Simulation summary

Calculations on the band of the O-H stretch of hydrogen-bonded OH bonded to Si (one mode per cell) at the reacting site before the step O-MoCl4* + SiH4 → O-MoHCl3* + SiH3Cl (earlier: MoCl5 binds at O-H and loses Cl as HCl) on hydroxylated (101) face of α-cristobalite SiO2 with 4.9 OH nm⁻² present as single silanols (simulation cell of 1.6 nm²) with rev-vdW-DF2 yield an average bond length for the stretching mode of 0.981 Å.